{"formula": "MgRuRhSn", "sg": "F-43m", "xc": "r2SCAN", "closest Mg–Rh contact distance [Å]": 2.72, "closest Mg–Ru contact distance [Å]": 2.72, "closest Ru–Sn contact distance [Å]": 2.72}
{"formula": "NaInThBr6", "sg": "P-31c", "xc": "r²SCAN+rVV10", "EFG tensor eigenvalue Vzz for Br [×10²¹ V/m²]": 7.80, "EFG asymmetry (Br)": 0.75, "unsigned quadrupole coupling constant (QCC) of Br [MHz]": 58.2, "frequency of the uppermost Br NQR line [MHz]": 31.7}